crystal & system & method & remark & log10(θ) at adsorption-desorption equilibrium for the intact molecule, 250 °C, reactions ignored \\
\hline
bare Ru(0001) & RuO4 adsorbed on a full inhibitor layer of benzaldehyde (bound by benzaldehyde → C7H5O* + ½ H2; 2.5 per nm²), 1.57 nm² cell, gas at 10 Pa & transition-state theory on r2SCAN+rVV10 & not checked against measurements; with estimated vibrations & 0.0 \\